DFT results

- Cs2GaTiI6 (Immm): r²SCAN+U+rVV10 shifted to the HSE06 gap n_∞ 2.26, ε_∞ 5.11, refractive index at a wavelength of 589 nm 2.67, absorption threshold for vertical transitions at α = 1 μm⁻¹ 2.09 eV, calculated E_onset − E_g 0.10 eV, absorption threshold for vertical transitions at α = 10 μm⁻¹ 2.68 eV
- Ca1 Cl5 K2 Na1 (Cmc21, #36): r²SCAN+rVV10 shifted to the HSE06 gap n_∞ 1.60, ε_∞ 2.56, refractive index at a wavelength of 589 nm 1.62, birefringence Δn at long wavelengths 0.013, birefringence at 589 nm 0.014, ν_d 48
- F8 In2 Sr1 Ti1 (P2/m, #10): r²SCAN+U+rVV10 shifted to the HSE06 gap n_∞ 1.90, ε_∞ 3.60, refractive index at a wavelength of 589 nm 2.09, birefringence Δn at long wavelengths 0.161, birefringence at 589 nm 0.309, absorption threshold for vertical transitions at α = 1 μm⁻¹ 2.28 eV
- PmSeCl (P21/m): r²SCAN+rVV10 shifted to the HSE06 gap n_∞ 2.28, ε_∞ 5.19, refractive index at a wavelength of 589 nm 2.40, birefringence Δn at long wavelengths 0.188, birefringence at 589 nm 0.262, ν_d 13
- C14H12ClNO3 (P-1): r²SCAN+rVV10 shifted to the HSE06 gap n_∞ 1.83, ε_∞ 3.35, refractive index at a wavelength of 589 nm 1.90, birefringence Δn at long wavelengths 0.462, birefringence at 589 nm 0.565, ν_d 14
- orthorhombic Y2Mo3O12 (Pbcn): r²SCAN shifted to the HSE06 gap n_∞ 1.76, ε_∞ 3.10, refractive index at a wavelength of 589 nm 1.80, birefringence Δn at long wavelengths 0.006, birefringence at 589 nm 0.007, ν_d 29; vs measured: Y2Mo3O12 (phase not stated): refractive index 2.031 (at 589 nm)
- ordered Hg0.75Zn0.25S (P-43m, #215): r²SCAN+rVV10 shifted to the HSE06 gap n_∞ 2.75, ε_∞ 7.56, refractive index at a wavelength of 589 nm 2.80, absorption threshold for vertical transitions at α = 1 μm⁻¹ 1.06 eV, calculated E_onset − E_g 0.01 eV, absorption threshold for vertical transitions at α = 10 μm⁻¹ 2.33 eV
- ordered Zr0.5Ti0.5O2 (Cmmm, #65): r²SCAN shifted to the HSE06 gap n_∞ 2.25, ε_∞ 5.05, refractive index at a wavelength of 589 nm 2.33, birefringence Δn at long wavelengths 0.174, birefringence at 589 nm 0.189, ν_d 22; vs measured: Zr0.5Ti0.5O2 (Pbcn): refractive index 2.2 (film, at 500 nm)